r2SCAN gives Sb5GaN4As2 in P31m a lowest zone-center optical phonon frequency (negative if imaginary) of 42.94 cm-1.

PBE+D3(BJ) predicts that WTi2ReS8 in P-6m2 (remark: doubtful: the average over energy may be far from the value at the Fermi level itself, and can even change the other way) has a N(E) within ~0.4 eV of EF of 0.368 states/eV per atom and a spin polarization around the Fermi energy of 12.37 %.